Relaxed structures from a DFT study of interstitial C at the C core of the Frank partial of vacancy type in SiC (P63mc)

They can include metastable forms and reference structures, such as a clean host or a free molecule. Learned potentials proposed many of the starting structures, and made any amorphous part.

The defect in the dipole's cell (C361Si360, charge +1, net moment 1 μB), relaxed in r2SCAN:
721
Lattice="15.9459 -19.0004 0.0069 16.0182 19.0004 0.1043 0 0 12.3107" pbc="T T T"
Si 21.261 -10.865 0.048
Si 19.474 -8.424 0.048
C 14.204 -6.493 0.035
C 10.734 -3.736 0.028
C 21.254 -8.982 0.052
C 19.485 -6.539 0.064
Si 15.989 -5.93 0.055
Si 21.241 -5.858 0.069
C 16.041 -4.06 0.083
C 21.259 -3.994 0.086
Si 12.574 -3.355 0.068
Si 17.804 -3.436 0.094
C 17.885 -1.564 0.13
C 12.738 -1.528 0.127
Si 16.148 -0.937 0.132
Si 21.364 -0.912 0.139
C 8.97 2.892 0.106
C 14.289 3.406 0.13
C 19.489 3.419 0.139
Si 10.737 3.763 0.12
Si 21.246 3.985 0.136
Si 16.031 4.055 0.129
C 10.684 5.612 0.097
Si 7.11 5.768 0.066
C 21.272 5.845 0.1
C 16.006 5.927 0.107
Si 12.458 6.38 0.1
Si 17.768 6.567 0.105
C 7.125 7.668 0.061
C 12.468 8.255 0.085
C 17.767 8.459 0.086
Si 10.66 8.688 0.077
Si 15.991 9.077 0.084
Si 11.048 -0.894 0.16
C 11.046 0.903 0.171
C 16.129 0.928 0.161
Si 14.395 1.547 0.16
Si 19.54 1.55 0.201
C 7.439 -1.156 0.264
C 21.276 0.916 0.288
Si 9.248 1.089 0.327
C 25.261 0.461 1.346
C 8.055 -3.55 1.439
C 16.773 -16.745 1.5
C 18.608 -14.182 1.544
C 13.229 -14.039 1.511
Si 15.025 -13.485 1.528
C 15.041 -11.568 1.549
C 9.731 -11.11 1.518
Si 13.285 -10.828 1.538
C 7.949 -8.411 1.501
Si 11.52 -8.165 1.533
C 11.532 -6.283 1.543
C 6.164 -5.725 1.489
Si 8.002 -5.375 1.486
C 2.629 -2.901 1.472
Si 4.458 -2.312 1.465
Si 24.233 -1.102 1.535
C 4.439 -0.339 1.515
Si 0.771 0.331 1.461
Si 27.184 0.53 1.487
Si 2.647 2.898 1.514
Si 20.388 -13.477 1.564
C 20.395 -11.56 1.579
Si 18.601 -10.979 1.569
C 18.598 -9.084 1.581
C 13.271 -8.937 1.55
C 23.927 -8.738 1.599
Si 16.831 -8.451 1.574
Si 22.12 -8.294 1.595
C 16.849 -6.564 1.592
C 22.122 -6.429 1.605
Si 18.615 -5.931 1.605
Si 13.35 -5.843 1.575
Si 23.87 -5.705 1.597
C 18.653 -4.06 1.628
C 13.411 -3.992 1.61
C 23.849 -3.886 1.593
Si 15.195 -3.422 1.626
Si 20.403 -3.401 1.632
Si 9.848 -3.074 1.568
Si 25.502 -2.974 1.59
C 29.112 -2.933 1.572
C 30.885 -0.304 1.557
C 6.301 2.393 1.575
C 27.362 2.519 1.571
Si 29.182 3.026 1.59
Si 8.014 3.339 1.647
Si 23.874 3.795 1.575
C 8.019 5.236 1.618
C 23.93 5.64 1.588
C 13.365 5.837 1.643
C 18.637 5.928 1.647
Si 25.751 5.994 1.604
Si 9.772 6.107 1.633
Si 15.122 6.534 1.643
Si 20.412 6.5 1.637
C 9.795 7.987 1.618
Si 7.981 8.388 1.602
C 15.121 8.421 1.626
C 20.415 8.381 1.62
Si 23.993 8.703 1.608
Si 13.329 8.943 1.622
Si 18.653 9.068 1.624
C 13.321 10.842 1.604
C 18.639 10.965 1.612
Si 11.513 11.302 1.598
Si 22.195 11.376 1.608
Si 16.858 11.63 1.606
C 11.499 13.216 1.588
C 16.841 13.554 1.592
Si 13.22 14.089 1.583
Si 18.637 14.167 1.59
Si 14.971 16.756 1.568
C 15.291 -1.557 1.667
C 20.498 -1.541 1.671
C 10.036 -1.221 1.697
Si 13.567 -0.927 1.68
Si 18.74 -0.936 1.674
C 7.49 -0.766 1.701
C 13.554 0.918 1.698
C 18.697 0.927 1.729
Si 11.813 1.498 1.732
Si 16.961 1.561 1.7
C 11.664 3.312 1.667
C 16.892 3.436 1.67
C 22.089 3.357 1.679
Si 13.404 3.987 1.665
Si 18.639 4.053 1.673
C 8.864 -0.111 1.825
Si 22.169 1.513 1.865
Si 6.114 0.476 2.023
Si 7.223 -2.598 2.808
Si 24.479 1.273 2.831
C 14.033 -16.691 3.023
Si 15.86 -16.091 3.042
C 8.858 -6.018 3.039
Si 5.322 -4.963 3.019
C 5.365 -2.989 2.99
C 1.652 -0.321 3.011
Si 3.452 0.313 3.03
C 15.907 -14.167 3.066
Si 17.701 -13.54 3.084
Si 12.379 -13.302 3.053
C 17.714 -11.624 3.103
C 12.384 -11.391 3.073
Si 15.939 -10.964 3.093
Si 21.258 -10.863 3.127
Si 10.639 -10.586 3.061
C 15.938 -9.071 3.107
C 21.253 -8.98 3.13
C 10.61 -8.699 3.069
Si 14.182 -8.37 3.096
Si 19.473 -8.422 3.125
Si 24.801 -8.033 3.139
Si 8.859 -7.897 3.051
C 14.204 -6.493 3.114
C 19.486 -6.538 3.141
C 24.804 -6.164 3.135
Si 15.989 -5.93 3.133
Si 21.241 -5.858 3.146
Si 10.676 -5.602 3.085
Si 26.525 -5.265 3.133
C 10.727 -3.734 3.118
Si 22.997 -3.312 3.131
C 26.497 -3.337 3.127
Si 28.159 -2.333 3.106
C 23.161 -1.417 3.105
C 28.056 -0.271 3.05
Si 29.95 0.357 3.093
C 3.552 2.264 3.059
Si 5.346 3.028 3.102
C 24.694 3.09 3.094
Si 26.54 3.321 3.118
C 5.351 4.945 3.11
C 26.599 5.241 3.141
Si 7.105 5.776 3.148
Si 23.071 6.319 3.138
C 7.122 7.674 3.141
C 23.074 8.192 3.146
C 10.665 10.566 3.139
C 15.974 10.979 3.147
Si 14.175 11.552 3.141
Si 19.539 11.578 3.145
C 14.147 13.493 3.126
C 19.534 13.506 3.13
Si 15.926 14.186 3.126
C 15.895 16.115 3.112
Si 17.711 16.749 3.112
C 16.04 -4.06 3.161
C 21.259 -3.994 3.163
Si 12.565 -3.352 3.152
Si 17.804 -3.436 3.171
C 17.881 -1.563 3.207
C 12.707 -1.524 3.221
Si 10.998 -0.894 3.25
Si 16.143 -0.937 3.208
Si 21.365 -0.912 3.215
C 16.121 0.928 3.233
Si 14.384 1.546 3.233
C 8.957 2.847 3.187
C 14.287 3.405 3.204
C 19.49 3.42 3.216
Si 10.716 3.74 3.201
Si 21.247 3.986 3.214
Si 16.029 4.054 3.204
C 10.678 5.6 3.175
C 21.272 5.845 3.178
C 16.005 5.927 3.185
Si 12.453 6.374 3.178
Si 17.767 6.567 3.183
C 12.466 8.252 3.163
C 17.765 8.458 3.165
Si 10.659 8.687 3.155
Si 21.318 8.94 3.158
Si 15.99 9.076 3.162
C 21.301 10.828 3.151
C 11.009 0.899 3.282
Si 19.543 1.55 3.277
C 21.278 0.916 3.364
Si 9.175 0.978 3.372
C 8.012 -3.326 4.449
Si 6.069 0.456 4.395
C 25.26 0.461 4.425
Si 7.982 -5.248 4.53
C 2.621 -2.899 4.543
Si 4.441 -2.285 4.535
C 16.76 -16.745 4.584
C 18.601 -14.177 4.626
C 13.229 -14.039 4.59
Si 15.025 -13.485 4.607
C 15.041 -11.568 4.627
C 9.729 -11.109 4.597
Si 18.598 -10.975 4.649
Si 13.285 -10.827 4.616
C 13.271 -8.936 4.629
C 7.944 -8.41 4.584
Si 11.521 -8.161 4.613
C 11.534 -6.279 4.624
C 6.174 -5.682 4.562
Si 9.83 -3.03 4.65
Si 24.233 -1.103 4.613
C 4.339 -0.334 4.568
C 30.869 -0.306 4.645
Si 0.743 0.33 4.556
Si 27.184 0.53 4.566
C 6.267 2.422 4.647
C 27.362 2.518 4.65
Si 2.631 2.902 4.599
Si 14.964 16.754 4.649
Si 20.379 -13.465 4.655
C 20.391 -11.552 4.663
C 18.597 -9.082 4.659
C 23.926 -8.737 4.677
Si 16.83 -8.45 4.652
Si 22.12 -8.293 4.673
C 16.85 -6.563 4.669
C 22.122 -6.428 4.683
Si 18.616 -5.931 4.682
Si 13.351 -5.841 4.654
Si 23.87 -5.705 4.675
C 18.655 -4.06 4.704
C 13.411 -3.991 4.689
C 23.849 -3.886 4.671
Si 15.195 -3.421 4.703
Si 20.404 -3.401 4.708
Si 25.503 -2.974 4.669
C 29.108 -2.935 4.652
C 15.288 -1.556 4.744
C 20.5 -1.542 4.747
Si 18.743 -0.936 4.749
Si 29.181 3.026 4.67
Si 8.008 3.326 4.709
C 11.669 3.313 4.74
C 16.894 3.437 4.745
Si 23.875 3.795 4.653
Si 13.405 3.987 4.739
Si 18.64 4.053 4.749
C 8.017 5.231 4.693
C 23.93 5.64 4.666
C 13.366 5.838 4.72
C 18.637 5.928 4.724
Si 25.751 5.995 4.683
Si 9.769 6.104 4.708
Si 15.123 6.535 4.72
Si 20.412 6.502 4.716
C 9.794 7.986 4.695
Si 7.981 8.389 4.681
C 15.121 8.421 4.704
C 20.414 8.383 4.699
Si 23.99 8.705 4.689
Si 13.328 8.942 4.699
Si 18.654 9.073 4.7
C 13.32 10.841 4.682
C 18.642 10.974 4.686
Si 11.512 11.301 4.676
Si 22.205 11.401 4.683
Si 16.858 11.632 4.682
C 11.498 13.215 4.666
C 16.842 13.555 4.667
Si 13.218 14.088 4.661
Si 18.638 14.174 4.665
C 9.949 -1.192 4.813
Si 13.563 -0.922 4.755
C 13.558 0.922 4.775
C 18.699 0.927 4.802
Si 11.813 1.497 4.802
Si 16.964 1.562 4.771
C 22.09 3.357 4.757
Si 22.169 1.513 4.943
C 8.731 -0.08 5.003
C 7.25 -0.537 5.492
Si 7.169 -2.489 5.92
Si 24.478 1.273 5.909
C 14.03 -16.691 6.105
Si 15.857 -16.091 6.125
C 15.904 -14.166 6.146
Si 12.378 -13.3 6.131
Si 10.636 -10.578 6.138
C 10.603 -8.686 6.144
Si 8.85 -7.863 6.115
C 8.841 -5.957 6.09
Si 5.317 -4.947 6.093
C 5.345 -2.991 6.061
C 1.666 -0.317 6.097
C 28.055 -0.271 6.133
Si 3.478 0.325 6.098
C 3.55 2.265 6.137
Si 17.697 -13.539 6.165
C 17.712 -11.622 6.183
C 12.382 -11.387 6.151
Si 15.938 -10.963 6.172
Si 21.258 -10.859 6.207
C 15.938 -9.07 6.184
C 21.254 -8.978 6.209
Si 14.182 -8.37 6.173
Si 19.473 -8.422 6.203
Si 24.801 -8.032 6.216
C 14.206 -6.493 6.19
C 19.486 -6.537 6.219
C 24.804 -6.164 6.214
Si 15.99 -5.93 6.209
Si 21.241 -5.858 6.224
Si 10.672 -5.584 6.156
Si 26.525 -5.265 6.212
C 16.043 -4.06 6.236
C 21.259 -3.994 6.24
C 10.721 -3.716 6.19
Si 17.806 -3.436 6.247
Si 12.562 -3.345 6.226
Si 22.997 -3.312 6.209
C 26.497 -3.337 6.206
Si 28.159 -2.333 6.186
C 23.161 -1.417 6.183
Si 29.947 0.356 6.179
Si 5.351 2.998 6.167
C 24.695 3.09 6.172
Si 26.54 3.321 6.197
C 5.351 4.934 6.191
C 26.598 5.242 6.219
Si 7.103 5.771 6.222
Si 23.07 6.32 6.216
C 7.122 7.672 6.218
C 23.072 8.192 6.224
C 12.467 8.254 6.24
C 17.766 8.462 6.241
Si 10.66 8.687 6.232
Si 21.319 8.948 6.233
Si 15.991 9.078 6.239
C 10.664 10.567 6.217
C 21.305 10.842 6.223
C 15.975 10.981 6.224
Si 14.175 11.553 6.218
Si 19.54 11.584 6.221
C 14.149 13.494 6.203
C 19.533 13.509 6.205
Si 15.929 14.187 6.203
C 15.899 16.117 6.19
Si 17.717 16.754 6.191
C 17.888 -1.564 6.281
C 12.701 -1.516 6.293
Si 10.99 -0.878 6.322
Si 16.152 -0.936 6.279
Si 21.365 -0.912 6.293
C 16.134 0.929 6.304
Si 14.403 1.55 6.299
C 8.975 2.866 6.255
C 14.294 3.409 6.278
C 19.489 3.419 6.293
Si 10.73 3.749 6.271
Si 21.246 3.985 6.291
Si 16.033 4.057 6.28
C 10.683 5.606 6.25
C 21.272 5.845 6.256
C 16.008 5.929 6.261
Si 12.456 6.377 6.254
Si 17.769 6.569 6.259
C 11.036 0.912 6.366
C 21.277 0.916 6.442
Si 9.217 1.022 6.444
Si 19.542 1.55 6.354
Si 6.301 0.285 7.378
C 8.005 -3.304 7.534
C 25.259 0.461 7.503
C 6.172 -5.675 7.637
Si 7.977 -5.226 7.606
C 2.633 -2.896 7.622
Si 4.458 -2.298 7.602
C 4.471 -0.339 7.571
Si 0.769 0.331 7.638
Si 27.183 0.53 7.646
C 16.766 -16.744 7.665
C 18.603 -14.179 7.705
C 13.228 -14.038 7.668
Si 15.023 -13.484 7.686
Si 20.381 -13.466 7.726
C 15.039 -11.567 7.706
C 20.391 -11.553 7.741
C 9.729 -11.106 7.673
Si 18.599 -10.975 7.727
Si 13.284 -10.825 7.694
C 18.597 -9.082 7.737
C 13.269 -8.934 7.705
Si 16.83 -8.45 7.729
C 7.945 -8.398 7.652
Si 11.519 -8.158 7.687
C 16.85 -6.563 7.747
C 11.531 -6.275 7.695
Si 13.351 -5.841 7.727
C 23.849 -3.886 7.75
Si 9.83 -3.023 7.727
Si 25.502 -2.973 7.747
C 29.113 -2.932 7.73
Si 24.232 -1.102 7.691
C 30.883 -0.304 7.728
C 6.323 2.337 7.664
C 27.361 2.519 7.729
Si 2.637 2.9 7.673
Si 29.18 3.027 7.75
Si 23.874 3.795 7.73
C 23.93 5.64 7.743
C 11.499 13.216 7.744
C 16.846 13.558 7.744
Si 13.22 14.09 7.739
Si 18.643 14.175 7.742
Si 14.972 16.757 7.729
C 23.927 -8.737 7.755
Si 22.121 -8.292 7.751
C 22.122 -6.428 7.761
Si 18.616 -5.931 7.76
Si 23.87 -5.704 7.753
C 18.655 -4.06 7.782
C 13.414 -3.991 7.759
Si 15.199 -3.422 7.777
Si 20.404 -3.401 7.786
C 15.305 -1.558 7.812
C 20.5 -1.542 7.825
Si 13.587 -0.92 7.816
Si 18.743 -0.936 7.826
C 13.597 0.923 7.84
Si 16.964 1.561 7.85
Si 8.027 3.329 7.767
C 11.684 3.325 7.813
C 16.893 3.437 7.823
C 22.089 3.357 7.835
Si 13.417 3.995 7.814
Si 18.64 4.053 7.827
C 8.021 5.231 7.767
C 13.371 5.843 7.796
C 18.638 5.928 7.801
Si 25.75 5.997 7.76
Si 9.774 6.107 7.782
Si 15.126 6.538 7.797
Si 20.412 6.503 7.791
C 9.795 7.987 7.772
Si 7.981 8.389 7.757
C 15.122 8.423 7.781
C 20.414 8.385 7.773
Si 23.991 8.711 7.761
Si 13.33 8.944 7.776
Si 18.654 9.075 7.776
C 13.321 10.843 7.76
C 18.643 10.976 7.762
Si 11.513 11.302 7.754
Si 22.205 11.408 7.758
Si 16.86 11.634 7.759
C 9.971 -1.187 7.896
C 18.699 0.927 7.881
Si 11.871 1.514 7.856
Si 22.167 1.512 8.021
C 8.777 -0.097 8.108
C 7.321 -0.542 8.677
Si 7.189 -2.512 9.042
Si 24.477 1.273 8.987
C 5.361 -2.997 9.143
C 14.034 -16.69 9.183
Si 15.862 -16.09 9.203
C 15.906 -14.166 9.224
Si 17.701 -13.541 9.242
Si 12.377 -13.3 9.209
C 12.382 -11.388 9.228
Si 15.939 -10.964 9.249
Si 10.636 -10.58 9.214
C 10.605 -8.689 9.219
Si 14.182 -8.37 9.25
Si 8.853 -7.871 9.187
C 8.848 -5.973 9.156
Si 10.676 -5.591 9.23
Si 5.322 -4.955 9.174
C 1.738 -0.316 9.167
C 28.058 -0.27 9.21
Si 3.588 0.325 9.155
C 3.581 2.259 9.203
Si 5.373 2.981 9.2
C 24.694 3.09 9.249
C 5.366 4.918 9.245
C 17.713 -11.624 9.26
Si 21.26 -10.863 9.283
C 15.938 -9.07 9.262
C 21.254 -8.98 9.287
Si 19.474 -8.423 9.281
Si 24.801 -8.032 9.294
C 14.205 -6.492 9.266
C 19.486 -6.538 9.297
C 24.804 -6.164 9.291
Si 15.99 -5.93 9.287
Si 21.241 -5.858 9.302
Si 26.526 -5.264 9.289
C 16.043 -4.06 9.314
C 21.259 -3.994 9.319
C 10.728 -3.722 9.262
Si 12.574 -3.351 9.299
Si 17.806 -3.436 9.325
Si 22.996 -3.312 9.287
C 26.498 -3.335 9.284
Si 28.161 -2.331 9.264
C 23.16 -1.417 9.261
Si 29.955 0.358 9.256
C 8.997 2.884 9.327
Si 26.539 3.321 9.274
Si 10.75 3.764 9.346
C 26.598 5.243 9.296
C 10.689 5.613 9.327
Si 7.109 5.772 9.293
C 21.272 5.845 9.332
C 16.008 5.928 9.339
Si 23.071 6.32 9.291
Si 12.461 6.381 9.332
Si 17.769 6.568 9.336
C 7.124 7.671 9.294
C 23.073 8.193 9.297
C 12.468 8.257 9.318
C 17.766 8.46 9.317
Si 10.661 8.689 9.309
Si 21.319 8.946 9.307
Si 15.992 9.079 9.316
C 10.665 10.567 9.294
C 21.304 10.838 9.297
C 15.976 10.982 9.301
Si 14.177 11.555 9.295
Si 19.54 11.581 9.299
C 14.152 13.497 9.28
C 19.536 13.507 9.285
Si 15.934 14.191 9.28
C 15.914 16.123 9.269
Si 17.741 16.756 9.271
C 17.889 -1.564 9.36
C 12.754 -1.527 9.354
Si 11.074 -0.878 9.362
Si 16.153 -0.937 9.358
Si 21.364 -0.912 9.371
C 11.129 0.915 9.405
C 16.135 0.928 9.388
Si 14.405 1.549 9.383
Si 19.54 1.55 9.433
C 14.292 3.408 9.36
C 19.489 3.419 9.371
Si 21.246 3.985 9.368
Si 16.033 4.056 9.36
C 21.275 0.916 9.52
Si 9.349 1.079 9.453
Si 6.372 0.462 10.473
C 8.025 -3.377 10.619
C 25.259 0.461 10.58
C 16.781 -16.745 10.737
C 13.228 -14.038 10.745
C 9.73 -11.108 10.75
C 7.947 -8.409 10.726
C 6.172 -5.699 10.717
Si 7.99 -5.284 10.678
C 2.654 -2.89 10.705
Si 4.501 -2.318 10.696
C 4.584 -0.329 10.692
Si 0.799 0.332 10.706
Si 27.183 0.531 10.722
C 6.327 2.396 10.731
Si 2.657 2.894 10.747
C 18.612 -14.186 10.779
Si 15.024 -13.484 10.762
Si 20.395 -13.489 10.8
C 15.04 -11.567 10.782
C 20.397 -11.567 10.815
Si 18.603 -10.981 10.803
Si 13.285 -10.827 10.771
C 18.599 -9.085 10.814
C 13.271 -8.936 10.782
C 23.927 -8.738 10.832
Si 16.831 -8.452 10.807
Si 22.121 -8.293 10.828
Si 11.521 -8.162 10.763
C 16.85 -6.564 10.825
C 22.122 -6.428 10.839
C 11.534 -6.281 10.771
Si 18.615 -5.931 10.838
Si 13.352 -5.843 10.805
Si 23.87 -5.704 10.83
C 13.416 -3.993 10.838
C 23.849 -3.886 10.827
Si 9.848 -3.049 10.804
Si 25.502 -2.973 10.824
C 29.116 -2.93 10.807
Si 24.232 -1.102 10.769
C 30.9 -0.302 10.797
C 27.361 2.519 10.805
Si 29.181 3.027 10.825
Si 8.039 3.346 10.844
Si 23.874 3.795 10.808
C 8.026 5.238 10.842
C 23.929 5.641 10.82
Si 25.75 5.995 10.837
C 9.796 7.989 10.85
Si 7.981 8.388 10.834
C 20.414 8.382 10.849
Si 23.992 8.705 10.837
C 13.322 10.843 10.837
C 18.64 10.966 10.836
Si 11.514 11.303 10.831
Si 22.204 11.389 10.835
Si 16.86 11.633 10.836
C 11.501 13.217 10.821
C 16.847 13.56 10.821
Si 13.222 14.091 10.816
Si 18.646 14.172 10.822
Si 14.978 16.759 10.804
C 18.654 -4.06 10.861
Si 15.2 -3.423 10.856
Si 20.403 -3.401 10.865
C 15.307 -1.558 10.895
C 20.498 -1.542 10.904
C 10.074 -1.205 10.911
Si 13.59 -0.923 10.902
Si 18.741 -0.937 10.906
C 9.002 -0.135 10.906
C 13.59 0.92 10.932
Si 11.863 1.511 10.947
Si 16.962 1.56 10.933
C 11.677 3.322 10.899
C 16.892 3.436 10.903
C 22.089 3.357 10.912
Si 13.414 3.993 10.897
Si 18.639 4.053 10.906
C 13.37 5.842 10.876
C 18.637 5.928 10.879
Si 9.777 6.111 10.861
Si 15.126 6.537 10.875
Si 20.412 6.501 10.868
C 15.123 8.423 10.858
Si 13.33 8.945 10.854
Si 18.653 9.069 10.852
C 18.698 0.927 10.961
Si 22.167 1.513 11.099
C 7.763 -0.205 11.571
Si 24.477 1.273 12.065
C 8.855 -6.009 12.239
C 5.323 -3.099 12.238
Si 7.195 -2.891 12.214
C 1.741 -0.315 12.238
C 14.036 -16.69 12.256
Si 15.865 -16.091 12.274
C 15.908 -14.167 12.298
Si 17.703 -13.542 12.316
Si 12.378 -13.302 12.286
C 17.714 -11.626 12.336
C 12.384 -11.39 12.306
Si 15.939 -10.965 12.326
Si 10.639 -10.585 12.292
C 15.938 -9.071 12.339
C 10.61 -8.698 12.298
Si 14.182 -8.37 12.328
Si 8.859 -7.893 12.265
Si 10.677 -5.605 12.309
Si 5.287 -5.023 12.259
Si 28.161 -2.331 12.339
C 23.16 -1.417 12.339
C 28.059 -0.269 12.283
Si 3.601 0.33 12.257
Si 29.956 0.358 12.325
C 3.588 2.258 12.286
Si 5.385 2.955 12.315
C 24.694 3.09 12.327
C 5.373 4.904 12.334
C 15.913 16.122 12.345
Si 17.74 16.758 12.346
Si 24.801 -8.033 12.371
C 24.804 -6.164 12.368
Si 26.526 -5.264 12.366
Si 22.996 -3.312 12.364
C 26.498 -3.336 12.36
Si 26.539 3.321 12.351
C 26.598 5.242 12.374
Si 23.071 6.319 12.37
C 23.074 8.191 12.376
Si 21.318 8.938 12.386
C 10.665 10.567 12.372
C 21.3 10.826 12.375
C 15.976 10.981 12.378
Si 14.177 11.554 12.373
Si 19.528 11.562 12.377
C 14.152 13.496 12.358
C 19.509 13.473 12.364
Si 15.934 14.19 12.359
